| compound | symmetry | theory | states at the Fermi level [per eV per atom] |
|---|---|---|---|
| Ti2Ir | Cmcm | DFT-r2SCAN | 0.60 |
| HfFe2Si2 | I4/mmm | DFT-r2SCAN | 0.26 |
| monoclinic ordered TiSe1.5S0.5 | Pm, no. 6 | r²SCAN+rVV10 | 0.13 |
| Sc4Rh2Au | R-3m | DFT-r2SCAN | 0.44 |
| tetragonal Pd2Pt5Al | I4/mmm, no. 139 | DFT-r2SCAN | 0.87 |
| tetragonal BaTl2Sb | P4mm, no. 99 | r²SCAN+rVV10 | 0.25 |
| monoclinic La3Ag8Zn3 | C2/m, no. 12 | DFT-r2SCAN | 0.56 |
| tetragonal CaY2Ag3 | P4/mmm, no. 123 | DFT-r2SCAN | 0.61 |
| tetragonal CaCuAuSi2 | I-4m2, no. 119 | DFT-r2SCAN | 0.26 |
| orthorhombic IrGa2Al | Cmcm, no. 63 | DFT-r2SCAN | 0.32 |
| Sc4Ir2Si | R-3m | DFT-r2SCAN | 0.43 |
| hexagonal Ta2Co3Si | P63/mmc, no. 194 | DFT-r2SCAN | 0.91 |